DFT results

Task: estimate the harmonic transition-state theory on r2SCAN+rVV10//rev-vdW-DF2 result for the elementary step CH2ICHO* + * → CH2ICO* + H* on Ru(0001) (remark: the same calculation in rev-vdW-DF2 missed its lab check on barriers; a reactant or product has no intact minimum; further bonds break past the saddle).
Answer: log10 of the forward rate constant in s⁻¹ (200 °C) 13.0, log10 of the forward rate constant in s⁻¹ (300 °C) 13.1, log10 of the forward rate constant in s⁻¹ (400 °C) 13.1 and log10 of the reaction probability per collision from the gas (300 °C) 0.0

Task: estimate the harmonic transition-state theory on RPBE//rev-vdW-DF2 result for decomposition of surface-bound CH into carbon and H adatoms on Mo(110).
Answer: log10 of the forward rate constant in s⁻¹ (200 °C) 0.9, log10 of the forward rate constant in s⁻¹ (300 °C) 3.0, log10 of the forward rate constant in s⁻¹ (400 °C) 4.5 and log10 of the backward rate constant in s⁻¹ (300 °C, per site at unit coverages) 3.9

Q: What does harmonic transition-state theory on rev-vdW-DF2 give for loss of the cyclo-CCHCHCHCH ligand from Ir(cyclo-CCHCHCHCH)(CO)2* to the Ir(211) surface, leaving Ir(CO)2* (remark: this method missed its lab check on barriers; no saddle, and the path may rise further)?
A: The log10 of the forward rate constant in s⁻¹ (200 °C) is 7.4, the log10 of the forward rate constant in s⁻¹ (300 °C) is 8.3, the log10 of the forward rate constant in s⁻¹ (400 °C) is 8.9 and the log10 of the backward rate constant in s⁻¹ (300 °C, per site at unit coverages) is 8.4.

Task: estimate the harmonic transition-state theory on optB88-vdW//rev-vdW-DF2 result for the surface reaction CH3C(O)CHCHCHCH* + O* ⟶ CH3C(O)CHCHCHC* + OH* on the Rh(211) slab (remark: the same calculation in rev-vdW-DF2 missed its lab check on barriers).
Answer: log10 of the forward rate constant in s⁻¹ (200 °C, per site at unit coverages) 7.1, log10 of the forward rate constant in s⁻¹ (300 °C, per site at unit coverages) 8.1, log10 of the forward rate constant in s⁻¹ (400 °C, per site at unit coverages) 8.9 and log10 of the backward rate constant in s⁻¹ (300 °C, per site at unit coverages) 1.7